DFT results

* Ge₂Ni₆P (P6̄2m), -1% biaxial strain in the (0001) plane: DFT-PBEsol strain normal to the (0001) plane 1.713 %
* CsCd4P3 (R-3m): DFT-r2SCAN electron effective mass 0.08 m_e